{"compound": "the reaction Ir(EtCp)(chd)* → Ir(cyclo[C(CHCH3)CHCHCHCH])(chd)* + H* on Ir(111) precovered with 5.0 O per nm²", "system": "1.61 nm² cell, chd: 1,3-cyclohexadiene", "method": "rev-vdW-DF2", "remark": "this method missed its lab check on clean surfaces' barriers; any barrier to entering the layer is left out", "energy of the transition state relative to the gas-phase reactant [eV]": -0.67}
{"compound": "β-carborundum", "system": "gold on the silicon site, charge state 0, 3 unpaired spins", "method": "r2SCAN + T-matrix and Boltzmann transport", "remark": "this method missed its lab check; leaves out scattering by the defect's spin or reorientation", "threshold defect concentration (lowering the lattice thermal conductivity at 300 K by 10%) [cm⁻³]": 2.7e+18, "threshold defect concentration (lowering the lattice thermal conductivity at 300 K by 50%) [cm⁻³]": 4.4e+19}
{"compound": "amorphous HfO2 film surface with an areal OH density of 6.7/nm²", "system": "reaction [C4H4N]* + HfCp(NMe2)3 → NMe2* + [C4H4N]Hf(C5H5)(NMe2)2 (HfCp(NMe2)3 = (cyclopentadienyl)tris(dimethylamido)hafnium) at a full inhibitor layer of pyrrole (bound by pyrrole + OH* → C4H4N* + H2O; 3.3 per nm²), less one molecule per cell,, 1.19 nm² of surface per supercell", "method": "optB88-vdW//r2SCAN+rVV10", "remark": "not checked against measurements; from a constrained structure, not a true saddle; one patch of a glass that a learned potential made", "transition-state energy (relative to the separated reactants) [eV]": -0.27, "activation barrier (from the adsorbed state) [eV]": 1.37}
{"compound": "InGaZnO4", "space_group": "P2/m", "system": "Hf on In's site next to a vacancy of In, Ga and Zn ordered in rows, charge -1, spin 1/2, on the In site with 6 O at a mean 2.19 Å and the In site with 6 O at a mean 2.19 Å, about C1 symmetry, nucleus: Ga with 5 O at 1.87 to 2.17 Å, 4.8 Å from the atom with the most spin", "method": "PBEsol on HSE06 geometries", "remark": "the isotropic part lacks core polarization", "isotropic ⁶⁹Ga hyperfine coupling a [MHz]": -9.49, "axial ⁶⁹Ga hyperfine coupling b (A∥ = a + 2b) [MHz]": 0.41}
{"compound": "Nb5Ge3B", "space_group": "P6_3/mcm, No. 193", "system": "at the r2SCAN equilibrium geometry", "method": "LAK", "mean Fermi velocity [×10⁵ m/s]": 4.19}
{"compound": "bare W(110)", "system": "reaction Ru(acac)2(CO)2 → C12H13O6Ru* + H* (by C-H scission; Ru(acac)2(CO)2 = bis(acetylacetonato)dicarbonylruthenium), 1.48 nm² cell", "method": "r2SCAN+rVV10", "Bader charge of the reacting W atom at the transition state [e]": 0.23, "Bader charge of the reacting C atom at the transition state [e]": -0.16, "Bader charge of the reacting H atom at the transition state [e]": -0.12}
{"compound": "reaction H2* → 2 H* on Al/Sc-terminated Al3Sc(111) precovered with 10.3 H per nm²", "system": "slab area 1.16 × 10⁻¹⁴ cm² per cell", "method": "RPBE//rev-vdW-DF2", "remark": "not checked against measurements", "reaction energy (each species adsorbed separately) [eV]": 0.07}
{"compound": "wz-Ga0.75Sc0.25N with a cation-site Y concentration of 2.08%", "system": "fully relaxed, single Ga35Sc12YN48 SQS", "method": "HSE06", "remark": "not checked against measurements", "static permittivity perpendicular to c (at fixed strain)": 10.18, "static permittivity along c (at fixed strain)": 12.39}
{"compound": "solid W(C9H12)(CO)3 (C9H12 has SMILES [CH2-]CCC[c-]1cccc1)", "system": "P21/c phase, molecular solid, 4 formula units in each primitive cell", "method": "r2SCAN-D4//rev-vdW-DF2", "remark": "the same calculation in rev-vdW-DF2 missed its lab check on differences between like compounds", "static sublimation energy (no vibrations) [kJ/mol]": 100.2, "sublimation enthalpy at 298 K (estimated as the static energy minus 2RT) [kJ/mol]": 95.3, "D4 dispersion part of the static sublimation energy [kJ/mol]": 58.3}
{"compound": "[VOF2(HF)2(H2O)]⁺ in aqueous solution", "system": "distorted octahedral, S = 0", "method": "B3LYP-D4/C-PCM with no outer waters", "highest harmonic wavenumber [cm-1]": 3804}
{"compound": "RuSi", "space_group": "Pm-3m", "system": "O trapped at a vacancy of Ru", "method": "r²SCAN", "remark": "not checked against measurements", "log10 of the vacancies per host atom needed to trap half of the O (100 °C)": -34.0, "log10 of the vacancies per host atom needed to trap half of the O (400 °C)": -19.1, "log10 of the vacancies per host atom needed to trap half of the O (800 °C)": -12.1}
{"compound": "amorphous InGaZnO_x (In/Ga/Zn molar ratio 4/2/3)", "system": "O atom (bonded to 3 In and 1 Zn at 2.04 to 2.34 Å), melt-quench model no. 4, without defects", "method": "r²SCAN", "remark": "such values missed their lab check; a learned potential made the glass", "quadrupole coupling C_Q of ¹⁷O [MHz]": -0.72, "field-gradient asymmetry η": 0.60}
{"compound": "Mo", "space_group": "Im-3m", "system": "As on Mo's site", "method": "LAK + defect scattering theory", "residual resistivity in the dilute limit [μΩ cm per at.%]": 7.91}
{"compound": "gaseous HfCl2I⁻", "system": "singlet, anion of: dichloroiodohafnium", "method": "ωB97X-D3(BJ)", "Hirshfeld charge on the Hf atom [e]": -0.04, "Hirshfeld charge on each Cl atom [e]": -0.32, "Hirshfeld charge on the I atom [e]": -0.33}
{"compound": "gas-phase dissociative ionization e⁻ + GaMe(SH) → Ga(SH)⁺ + CH3 + 2 e⁻", "method": "r2SCAN-D4//ωB97X-D3(BJ)", "remark": "not checked against measurements", "thermochemical threshold energy at 0 K [eV]": 10.01}
{"compound": "free-standing hexagonal BN monolayer with one B atom replaced by As", "method": "r2SCAN+rVV10", "remark": "depends on the cell's size; not checked against measurements", "formation energy when neutral (from solid As and α-B) [eV]": 4.05}